Simulation summary

A Zn atom (bonded to 5 O at 1.97 to 2.27 Å) in amorphous In-Ga-Zn-O (In:Ga:Zn = 5:1:3) (sample 6, generated by quenching, no defect introduced) was studied in r2SCAN with semicore states (remark: such values missed their lab check; a learned potential made the glass; the sign means little, as η is near 1), where its ⁶⁷Zn quadrupole coupling C_Q (eQV_zz/h) equals 18.8 MHz.
the Si vacancy (V_Si) near the Al2O3/4H-SiC(0001) interface (3.3 Å into 4H-SiC from interface 1 (Si face, (0001), 4H-SiC/Al2O3), site bonded to 4 C) was studied in HISS (remark: one site in one model; a metastable level in HSE06; the defect moves or rebonds away from this site; the same calculation in HSE06 missed its lab check), where its trap energy ET − EV for the +1/0 transition, with EV of 4H-SiC equals 2.45 eV and its trap energy ET − EV for the 0/-1 transition, with EV of 4H-SiC equals 2.03 eV.
Within r2SCAN on r2SCAN+rVV10 geometries, a Cl atom (bonded to W) of intact adsorbed WCl6 on pristine NiAl(110) (1.08 nm⁻² coverage) (remark: partly dissociated, with a bond stretched by over 18%; may be in another magnetic state; at best metastable, as a reacted form is lower; a charge-transfer final state, so the main line may lie higher) is found to have a Bader charge on core-ionised Cl, counting the hole's positive charge of 0.02 e and an increase in the adsorbate's Bader electron population with the core hole (an overestimate of the charge transfer) of 0.93.
Within r2SCAN+rVV10 with HSE06 band edges, a manganese dopant on an aluminum site (MnAl) in tetragonal ordered AlSb0.5As0.5 [P-4m2] (atomically ordered alloy) (remark: this method missed its lab check) is found to have a most positive stable charge state of 0.00 e and a q_min (lowest stable charge state) of -1 e.
Within r2SCAN+rVV10//rev-vdW-DF2, NH2 adsorbed on Ir(100) (remark: the same calculation in rev-vdW-DF2 missed its lab check) is found to have an energy of formation from NH3(g) and H2(g) of -1.22 eV.
The fluorine-lanthanum pair (FO–LaZr) in zircon-type ZrSiO4 (charge +1, spin 1/2, about C1 symmetry, nucleus: O with 1 Si at 1.65 Å and 1 Zr at 2.11 Å, with the most spin) was studied in r2SCAN on HSE06 geometries (remark: the defect's images may have set the spin's place; in a test radical the isotropic part was over 25% off the all-electron value), where its isotropic hyperfine parameter a for ¹⁷O equals -79.2 MHz and its ¹⁷O dipolar hyperfine coupling T (A∥ = a_iso + 2T) equals -79.9 MHz.
2H-MoSe2 (P63/mmc) with Sb on 2.08% of the Se sites (6.7×10²⁰ cm⁻³) (bulk layered crystal, periodic array of neutral dopants, at the undoped r2SCAN+rVV10 lattice, no spin-orbit coupling) was studied in TASK on r2SCAN+rVV10 geometries (remark: not checked against measurements; the sampled k-points may miss some valleys), where its VBM position above EF equals 0.240 eV and its εc − εF equals 1.406 eV.
An O atom (bonded to 3 Ga at 1.84 to 1.91 Å) in amorphous Ga-Zn oxide (Ga:Zn = 1:1) (defect-free, quenched sample 3) was studied in r2SCAN with semicore states (remark: such values missed their lab check; a learned potential made the glass), where its ¹⁷O quadrupole coupling constant (C_Q) equals 5.57 MHz.
The etch step *TiBr2 + *Br → TiBr3(g) (the Ti is an adatom, and takes Br from the terrace) on Br-covered Ti(0001) (3.4 Br atoms per nm² on the terrace) (A = 1.19 nm² per surface cell) was studied in rev-vdW-DF2//r2SCAN+rVV10 (remark: not checked against measurements; a higher saddle may lie on the way; its electronic state is in doubt; r2SCAN+rVV10's magnetism here may be an artefact; the open-shell product is less sure), where its effective barrier including desorption, defined as the largest rise from any state to a later state equals 5.36 eV.
extra O atom at an interstitial site near the amorphous HfO2/amorphous In3GaZn2O8 interface (depth of 5.4 Å in amorphous In3GaZn2O8 from interface 2, 2 O neighbor(s) in charge state +2, 2 In and 1 Zn neighbor(s) in charge state -2) was studied in TASK (remark: one site in one model; shallow levels aren't counted; includes a wider rearrangement of the stack; the defect moves or rebonds away from this site; its depth differs with its charge), where its thermodynamically stable charge state with EF at the valence band maximum of amorphous In3GaZn2O8 equals 0.00 e and its equilibrium charge state at EF = EC in a-In3GaZn2O8 equals -2 e.
Within r²SCAN, an O atom (bonded to 4 In; 2.75 Å from the defect) at an O vacancy with one H 2.5 Å away (charge -1; as H on metal; the missing O was bonded to 3 In; the metals nearest to the vacant site are In at 1.7 Å, In at 2.0 Å, In at 2.5 Å, In at 3.3 Å and In at 4.0 Å) in a-In2O3 (remark: not checked against measurements; a learned potential made the glass; it may ionize in a larger cell; metals trap two of the electrons, and in HSE06 such forms are almost never as stable as charge +1; without the cell's charged background, about 0.2 eV higher per unit of positive charge; with the core hole its sign may differ) is found to have an initial-state O 1s core-level binding energy shift relative to the O average in the defect-free film of -0.01 eV and an initial-state oxygen 1s core-electron binding energy minus that of the same atom without the defect of 0.35 eV.
Within r²SCAN, a Ga atom (bonded to 4 O; to 5 O without the defect; 2.31 Å from the defect) at an O vacancy with two H 4.2 and 7.2 Å away (charge +2; as one H on metal and a hydroxyl; the missing O was bonded to 3 Ga; the metals nearest to the vacant site are Ga at 1.9 Å, Ga at 2.2 Å, Ga at 2.3 Å, Ga at 3.0 Å and Ga at 3.0 Å) in amorphous InGaO_x (In/Ga = 1/5) (remark: such values missed their lab check; a learned potential made the glass) is found to have a ⁷¹Ga quadrupole coupling constant (C_Q) of 30.4 MHz and a η (EFG) of 0.40.